Calculated properties

methylated amorphous SiO2 (a model of SiOCH), with 2.8 Si-CH3 and 1.4 OH per nm², reaction OH* + imidazole → N2C3H3* + H2O, 1.45 nm² cell
functional: ωB97M-V//r2SCAN+rVV10
remark: r2SCAN+rVV10 missed its lab check on barriers; one patch of a glass that a learned potential made; the slab may have a lower form
activation barrier (from the adsorbed state): 2.44 eV
transition-state energy (relative to the separated reactants): 1.38 eV